monolayer SnO on Nb2CS2 was studied in r2SCAN+rVV10 with HSE06 band edges (remark: this method failed a lab check: a barrier's change between two contacts, against spectra), where its n-SBH equals 3.05 eV and its p-SBH equals 0.937 eV. Within r2SCAN+rVV10, rhombohedral Y$_2$C(10$\bar{1}$4) on an orthorhombic ZrGe$_2$(010) substrate is found to have an interface separation energy of 2.82 J/m², a d$_{min}$ (film–substrate) of 2.27 Å and a work function of Y$_2$C minus that of ZrGe$_2$ of -0.792 eV.